Formula  Space group  System  Theory  Remark  Result
silicon (Si)  -  substitutional aluminum dopant paired with interstitial carbon, charge-state-specific ground-state geometry  DD-r2SCAN  -  relaxation volume of the defect with charge 0 11.6 Å3; min. slope of formation energy vs. (001) biaxial tensile strain across orientational variants of the defect, charge 0 -165 meV/%; maximum dE_f/dε over defect orientations for biaxial tensile strain in the (001) plane, charge state 0 58 meV/%; lowest slope of formation energy vs. tensile strain among defect orientations, uniaxial stress along [110], charge 0 -77 meV/%; highest slope of formation energy vs. tensile strain among defect orientations, uniaxial stress along [110], charge 0 102 meV/%
zinc-blende silicon carbide  -  substitutional oxygen on the carbon site paired with substitutional phosphorus on the silicon site, charge-state-specific ground-state geometry  r²SCAN  the pair may not be bound; not checked against measurements  trace of the relaxation volume tensor for q = +3, E$_{F}$ at the VBM -1.1 Å3; V$_{rel}$ (q = +3, E$_{F}$ = CBM) -2.4 Å3; ∂E^f/∂ε$_{biax}$, (001) plane, tensile ε > 0, q = +3, E$_{F}$ = VBM 21 meV/%; rate of change of the formation energy with uniaxial-stress tensile strain along [110], q = +3, Fermi energy at the valence band edge, lowest value over orientations -32 meV/%; max. dE_f/dε over orientations (uniaxial stress ∥ [110], tensile ε > 0, q = +3, E$_{F}$ = E$_{VBM}$) 54 meV/%
monoclinic hafnium oxide  -  substitutional mercury on the hafnium site, charge-state-specific ground-state geometry  HSE06  not checked against measurements  relaxation volume of the defect with charge 0 9.4 Å3; dE_f/dε for biaxial strain in the (001) plane, tension positive, q = 0 -221 meV/%; strain derivative of the defect formation energy under uniaxial tension along [100], charge state 0 -96 meV/%
Ta2N  P-31m  interstitial Cl, most stable site, Cl takes a site of N and pushes that atom out, Cl next to 6 Ta and 1 N, host N displaced off the lattice sites  r²SCAN  rough, from a coarse k-mesh  defect relaxation volume 14.7 Å3
ordered Hf$_{0.5}$Zr$_{0.5}$O$_{2}$  Pc  substitutional chromium on the hafnium site, atomically ordered alloy, global-minimum geometry for each charge state q  r²SCAN  not checked against measurements  trace of the relaxation volume tensor for q = -1, E$_{F}$ at the VBM -0.9 Å3; V$_{rel}$ (q = -1, E$_{F}$ = CBM) -3.0 Å3
C54-titanium disilicide  -  substitutional magnesium on the titanium site  RPBE  not checked against measurements  defect relaxation volume 5.9 Å3; slope of the defect formation energy versus biaxial strain in the (001) plane (tensile positive) -49 meV/%; dE_f/dε (uniaxial stress ∥ [100], tensile ε > 0) -5 meV/%
indium phosphide (InP)  -  vacancy on the phosphorus sublattice paired with interstitial hydrogen, charge-state-specific ground-state geometry  r²SCAN  -  relaxation volume of the defect with charge 0 -15.0 Å3; min. slope of formation energy vs. (001) biaxial tensile strain across orientational variants of the defect, charge 0 -7 meV/%; maximum dE_f/dε over defect orientations for biaxial tensile strain in the (001) plane, charge state 0 189 meV/%; lowest slope of formation energy vs. tensile strain among defect orientations, uniaxial stress along [110], charge 0 -4 meV/%; highest slope of formation energy vs. tensile strain among defect orientations, uniaxial stress along [110], charge 0 106 meV/%
Ru$_{2}$Si  Pnma  ruthenium on the silicon site  r²SCAN  -  relaxation volume V$_{rel}$ calculated with a supercell of 192 lattice sites 3.1 Å3; nearest defect atom–Ru distance 2.47 Å; Ru defect-atom offset from the site center, Δr 0.13 Å; Bader charge of the Ru defect atom 0.07 e